Computed values

* Li₂AgMnCl₆ (P1), neutral Ag_Li center (site 2 of 2), 30 atoms per supercell: r²SCAN net spin moment of the cell 12 μB, largest spin moment on one atom 3.903 μB
* ErCu₂Si₂ (I4/mmm): PBEsol density of states within about 0.2 eV of the Fermi level 1.649 states/eV per atom, spin polarisation near the Fermi level -83.89 %, largest spin moment on one atom 2.542 μB
* SrNi₂Ge₂(101) (I4/mmm), 3.8 Å thin film: vdW-DF2 (remark: doubtful) density of states within about 0.2 eV of the Fermi level 0.450 states/eV per atom
* Ti4Mo (I4/m), (100) surface, 10.7 Å film: MS1 work function 3.70 eV
* Ta₉VMo₆ (Cm), distant dopant pair: HSE06 density of states within about 0.4 eV of the Fermi level 0.752 states/eV per atom
* Ti4GaS8 (F-43m), Br substituting for S (3-fold site), 12.5% Br: PBEsol density of states within about 0.4 eV of the Fermi level 0.639 states/eV per atom
* Zr₈C₄O₃ (C2/m), neutral V_C center (site 1 of 3), 30 atoms per supercell: r²SCAN density of states within about 0.4 eV of the Fermi level 0.417 states/eV per atom
* YRhPdIn (F4̄3m), neutral V_Pd center, 32 atoms per supercell: HSE06 density of states within about 0.4 eV of the Fermi level 0.497 states/eV per atom